First-principles data

With PBE0-D3(BJ)//ωB97X-D3(BJ), we obtain for the gas-phase dissociative electron attachment e⁻ + Sc(SiH3)3 → Sc(SiH3)2⁻ + SiH3 (remark: not checked against measurements; a ground state's spin is unsure) a thermodynamic energy threshold E_thr at 0 K of 0.80 eV.
Calculations on the gas-phase dissociative electron attachment e⁻ + Ga(allyl)2 → Ga(allyl) + allyl⁻ with CCSD(T)//ωB97X-D3(BJ) (remark: not checked against measurements) yield a thermodynamic energy threshold E_thr at 0 K of 0.17 eV.